Computed values

Formula  Symmetry  Method  Result
EuSiTeO₆  P312, no. 149  r2SCAN  average Bader volume per Eu atom 18.4 Å3; average Bader volume per Si atom 2.6 Å3; average Bader volume per Te atom 9.1 Å3; average Bader volume per O atom 14.1 Å3
Fe₂OCl₂  Fddd, no. 70  r2SCAN+U  first-neighbor distance r(Fe–O) 2.01 Å; first-neighbor distance r(Fe–Cl) 2.51 Å